Calculated properties

gas-phase reaction GaF(OH)2 → Ga(OH)2 + F / a collision-limit estimate on r²SCAN-D4//PBE0-D3(BJ) (remark: not checked against measurements) / upper-bound log10 k(p→∞) at 200 °C, with k in s⁻¹ -39.0 / upper-bound log10 k(p→∞) at 300 °C, with k in s⁻¹ -29.3 / upper-bound log10 k(p→∞) at 400 °C, with k in s⁻¹ -22.4
the gas-phase reaction [Ta(OEt)5]2 → 2 Ta(OEt)5 / a collision-limit estimate on PBE0-D3(BJ) (remark: not checked against measurements) / upper-bound log10 k(p→∞) at 200 °C, with k in s⁻¹ 5.3 / upper-bound log10 k(p→∞) at 300 °C, with k in s⁻¹ 8.1 / upper-bound log10 k(p→∞) at 400 °C, with k in s⁻¹ 10.1
gas-phase reaction Ta(tBu)F4 → TaF4 + tBu / a collision-limit estimate on PBE0-D3(BJ) (remark: not checked against measurements) / upper-bound log10 k(p→∞) at 200 °C, with k in s⁻¹ -6.2 / upper-bound log10 k(p→∞) at 300 °C, with k in s⁻¹ -1.6 / upper-bound log10 k(p→∞) at 400 °C, with k in s⁻¹ 1.5
gas-phase reaction Rh(CO)3(NO) → Rh(CO)2(NO) + CO / a collision-limit estimate on r²SCAN-D4//PBE0-D3(BJ) (remark: not checked against measurements) / upper-bound log10 k(p→∞) at 200 °C, with k in s⁻¹ 5.9 / upper-bound log10 k(p→∞) at 300 °C, with k in s⁻¹ 8.1 / upper-bound log10 k(p→∞) at 400 °C, with k in s⁻¹ 9.6
gas-phase reaction FeF3 → FeF2 + F / a collision-limit estimate on CCSD(T)//PBE0-D3(BJ) (remark: not checked against measurements) / upper-bound log10 k(p→∞) at 200 °C, with k in s⁻¹ -23.3 / upper-bound log10 k(p→∞) at 300 °C, with k in s⁻¹ -16.4 / upper-bound log10 k(p→∞) at 400 °C, with k in s⁻¹ -11.6
the gas-phase reaction [Zr(SiH3)4]2 → 2 Zr(SiH3)4 / a collision-limit estimate on r²SCAN-D4//PBE0-D3(BJ) (remark: not checked against measurements; a species has a lower, rearranged form) / upper-bound log10 k(p→∞) at 200 °C, with k in s⁻¹ -21.1 / upper-bound log10 k(p→∞) at 300 °C, with k in s⁻¹ -13.1 / upper-bound log10 k(p→∞) at 400 °C, with k in s⁻¹ -7.6
gas-phase reaction Ti(CH2SiMe3)(NMe2)3 → Ti(NMe2)3 + CH2SiMe3 / a collision-limit estimate on ωB97M(2)//PBE0-D3(BJ) (remark: not checked against measurements) / upper-bound log10 k(p→∞) at 200 °C, with k in s⁻¹ -11.6 / upper-bound log10 k(p→∞) at 300 °C, with k in s⁻¹ -5.9 / upper-bound log10 k(p→∞) at 400 °C, with k in s⁻¹ -2.0
gas-phase reaction WI3 → WI2 + I / a collision-limit estimate on PBE0-D3(BJ) (remark: not checked against measurements) / upper-bound log10 k(p→∞) at 200 °C, with k in s⁻¹ -15.4 / upper-bound log10 k(p→∞) at 300 °C, with k in s⁻¹ -9.7 / upper-bound log10 k(p→∞) at 400 °C, with k in s⁻¹ -5.7
the gas-phase reaction TiBr(NMe2)3 → Ti(NMe2)3 + Br / a collision-limit estimate on r²SCAN-D4//PBE0-D3(BJ) (remark: not checked against measurements) / upper-bound log10 k(p→∞) at 200 °C, with k in s⁻¹ -30.6 / upper-bound log10 k(p→∞) at 300 °C, with k in s⁻¹ -22.2 / upper-bound log10 k(p→∞) at 400 °C, with k in s⁻¹ -16.4
gas-phase reaction Mg(hmds)2 → Mg(hmds) + hmds, hmds: bis(trimethylsilyl)amido / a collision-limit estimate on ωB97M-V//PBE0-D3(BJ) (remark: not checked against measurements) / upper-bound log10 k(p→∞) at 200 °C, with k in s⁻¹ -27.0 / upper-bound log10 k(p→∞) at 300 °C, with k in s⁻¹ -18.8 / upper-bound log10 k(p→∞) at 400 °C, with k in s⁻¹ -13.0
gas-phase reaction WF2Cl4 → WFCl4 + F / a collision-limit estimate on ωB97M(2)//PBE0-D3(BJ) (remark: not checked against measurements) / upper-bound log10 k(p→∞) at 200 °C, with k in s⁻¹ -23.5 / upper-bound log10 k(p→∞) at 300 °C, with k in s⁻¹ -16.2 / upper-bound log10 k(p→∞) at 400 °C, with k in s⁻¹ -11.1
gas-phase reaction LaCl2(NHMe) → LaCl2 + NHMe / a collision-limit estimate on PBE0-D3(BJ) (remark: not checked against measurements) / upper-bound log10 k(p→∞) at 200 °C, with k in s⁻¹ -23.1 / upper-bound log10 k(p→∞) at 300 °C, with k in s⁻¹ -15.9 / upper-bound log10 k(p→∞) at 400 °C, with k in s⁻¹ -10.8
the gas-phase reaction [MoF4]2 → 2 MoF4 / a collision-limit estimate on r²SCAN-D4//PBE0-D3(BJ) (remark: not checked against measurements; a ground state's spin is unsure) / upper-bound log10 k(p→∞) at 200 °C, with k in s⁻¹ 7.5 / upper-bound log10 k(p→∞) at 300 °C, with k in s⁻¹ 9.3 / upper-bound log10 k(p→∞) at 400 °C, with k in s⁻¹ 10.6
the gas-phase reaction [Y(NEtMe)3]2 → 2 Y(NEtMe)3 / a collision-limit estimate on ωB97M-V//PBE0-D3(BJ) (remark: not checked against measurements) / upper-bound log10 k(p→∞) at 200 °C, with k in s⁻¹ -7.7 / upper-bound log10 k(p→∞) at 300 °C, with k in s⁻¹ -2.9 / upper-bound log10 k(p→∞) at 400 °C, with k in s⁻¹ 0.5
gas-phase reaction TaCl4(OSiH3) → TaCl4 + OSiH3 / a collision-limit estimate on ωB97M(2)//PBE0-D3(BJ) (remark: not checked against measurements) / upper-bound log10 k(p→∞) at 200 °C, with k in s⁻¹ -31.6 / upper-bound log10 k(p→∞) at 300 °C, with k in s⁻¹ -22.8 / upper-bound log10 k(p→∞) at 400 °C, with k in s⁻¹ -16.6
gas-phase reaction MoMeF5 → MoF5 + Me / a collision-limit estimate on ωB97M-V//PBE0-D3(BJ) (remark: not checked against measurements) / upper-bound log10 k(p→∞) at 200 °C, with k in s⁻¹ 8.1 / upper-bound log10 k(p→∞) at 300 °C, with k in s⁻¹ 10.0 / upper-bound log10 k(p→∞) at 400 °C, with k in s⁻¹ 11.3
gas-phase reaction GeEtCl3 → GeEtCl2 + Cl / a collision-limit estimate on CCSD(T)//PBE0-D3(BJ) (remark: not checked against measurements) / upper-bound log10 k(p→∞) at 200 °C, with k in s⁻¹ -26.0 / upper-bound log10 k(p→∞) at 300 °C, with k in s⁻¹ -18.5 / upper-bound log10 k(p→∞) at 400 °C, with k in s⁻¹ -13.2
gas-phase reaction SiMe3(iPr-amd) → SiMe3 + iPr-amd, iPr-amd: N,N'-diisopropylacetamidinato / a collision-limit estimate on ωB97M-V//PBE0-D3(BJ) (remark: not checked against measurements) / upper-bound log10 k(p→∞) at 200 °C, with k in s⁻¹ -22.6 / upper-bound log10 k(p→∞) at 300 °C, with k in s⁻¹ -15.0 / upper-bound log10 k(p→∞) at 400 °C, with k in s⁻¹ -9.7
gas-phase reaction BH2(OMe) → BH(OMe) + H / a collision-limit estimate on CCSD(T)//PBE0-D3(BJ) (remark: not checked against measurements) / upper-bound log10 k(p→∞) at 200 °C, with k in s⁻¹ -31.2 / upper-bound log10 k(p→∞) at 300 °C, with k in s⁻¹ -22.8 / upper-bound log10 k(p→∞) at 400 °C, with k in s⁻¹ -16.9
gas-phase reaction SnMe3(vinyl) → SnMe3 + vinyl / a collision-limit estimate on ωB97M-V//PBE0-D3(BJ) (remark: not checked against measurements) / upper-bound log10 k(p→∞) at 200 °C, with k in s⁻¹ -16.9 / upper-bound log10 k(p→∞) at 300 °C, with k in s⁻¹ -10.6 / upper-bound log10 k(p→∞) at 400 °C, with k in s⁻¹ -6.3
gas-phase reaction [AlCl2(OtBu)]2 → 2 AlCl2(OtBu) / a collision-limit estimate on ωB97M(2)//PBE0-D3(BJ) (remark: not checked against measurements) / upper-bound log10 k(p→∞) at 200 °C, with k in s⁻¹ -12.7 / upper-bound log10 k(p→∞) at 300 °C, with k in s⁻¹ -6.8 / upper-bound log10 k(p→∞) at 400 °C, with k in s⁻¹ -2.6
gas-phase reaction Ga(tfac)3 → Ga(tfac)2 + tfac, tfac: trifluoroacetylacetonato / a collision-limit estimate on PBE0-D3(BJ) (remark: not checked against measurements) / upper-bound log10 k(p→∞) at 200 °C, with k in s⁻¹ -20.1 / upper-bound log10 k(p→∞) at 300 °C, with k in s⁻¹ -12.8 / upper-bound log10 k(p→∞) at 400 °C, with k in s⁻¹ -7.7
gas-phase reaction GaCl(NH2)2 → GaCl(NH2) + NH2 / a collision-limit estimate on PBE0-D3(BJ) (remark: not checked against measurements) / upper-bound log10 k(p→∞) at 200 °C, with k in s⁻¹ -20.9 / upper-bound log10 k(p→∞) at 300 °C, with k in s⁻¹ -14.0 / upper-bound log10 k(p→∞) at 400 °C, with k in s⁻¹ -9.3
the gas-phase reaction PtMe2(PMe3)2 → PtMe(PMe3)2 + Me / a collision-limit estimate on CCSD(T)//PBE0-D3(BJ) (remark: not checked against measurements) / upper-bound log10 k(p→∞) at 200 °C, with k in s⁻¹ -11.5 / upper-bound log10 k(p→∞) at 300 °C, with k in s⁻¹ -6.1 / upper-bound log10 k(p→∞) at 400 °C, with k in s⁻¹ -2.3
gas-phase reaction SnH2(PH3) → SnH2 + PH3 / a collision-limit estimate on CCSD(T)//PBE0-D3(BJ) (remark: not checked against measurements) / upper-bound log10 k(p→∞) at 200 °C, with k in s⁻¹ 9.9 / upper-bound log10 k(p→∞) at 300 °C, with k in s⁻¹ 10.9 / upper-bound log10 k(p→∞) at 400 °C, with k in s⁻¹ 11.7
gas-phase reaction InF3(NCMe) → InF3 + MeCN, NCMe: acetonitrile / a collision-limit estimate on PBE0-D3(BJ) (remark: not checked against measurements) / upper-bound log10 k(p→∞) at 200 °C, with k in s⁻¹ 5.1 / upper-bound log10 k(p→∞) at 300 °C, with k in s⁻¹ 7.2 / upper-bound log10 k(p→∞) at 400 °C, with k in s⁻¹ 8.6
gas-phase reaction Ga(SH)3 → Ga(SH)2 + SH / a collision-limit estimate on PBE0-D3(BJ) (remark: not checked against measurements) / upper-bound log10 k(p→∞) at 200 °C, with k in s⁻¹ -18.7 / upper-bound log10 k(p→∞) at 300 °C, with k in s⁻¹ -12.3 / upper-bound log10 k(p→∞) at 400 °C, with k in s⁻¹ -7.8
gas-phase reaction [Bi(OiPr)3]2 → 2 Bi(OiPr)3 / a collision-limit estimate on PBE0-D3(BJ) (remark: not checked against measurements) / upper-bound log10 k(p→∞) at 200 °C, with k in s⁻¹ 10.9 / upper-bound log10 k(p→∞) at 300 °C, with k in s⁻¹ 12.5
gas-phase reaction YCp2(NEt2) → YCp2 + NEt2 / a collision-limit estimate on PBE0-D3(BJ) (remark: not checked against measurements) / upper-bound log10 k(p→∞) at 200 °C, with k in s⁻¹ -16.7 / upper-bound log10 k(p→∞) at 300 °C, with k in s⁻¹ -10.3 / upper-bound log10 k(p→∞) at 400 °C, with k in s⁻¹ -5.8
gas-phase reaction AuMe(N2) → AuMe + N2 / a collision-limit estimate on CCSD(T)//PBE0-D3(BJ) (remark: not checked against measurements) / upper-bound log10 k(p→∞) at 200 °C, with k in s⁻¹ 11.6 / upper-bound log10 k(p→∞) at 300 °C, with k in s⁻¹ 12.5 / upper-bound log10 k(p→∞) at 400 °C, with k in s⁻¹ 13.1
gas-phase reaction SbMe2(NEt2) → SbMe2 + NEt2 / a collision-limit estimate on ωB97M(2)//PBE0-D3(BJ) (remark: not checked against measurements) / upper-bound log10 k(p→∞) at 200 °C, with k in s⁻¹ -5.4 / upper-bound log10 k(p→∞) at 300 °C, with k in s⁻¹ -1.1 / upper-bound log10 k(p→∞) at 400 °C, with k in s⁻¹ 1.9
gas-phase reaction Ta(NtBu)Me3 → Ta(NtBu)Me2 + Me / a collision-limit estimate on r²SCAN-D4//PBE0-D3(BJ) (remark: not checked against measurements) / upper-bound log10 k(p→∞) at 200 °C, with k in s⁻¹ -16.7 / upper-bound log10 k(p→∞) at 300 °C, with k in s⁻¹ -10.5 / upper-bound log10 k(p→∞) at 400 °C, with k in s⁻¹ -6.2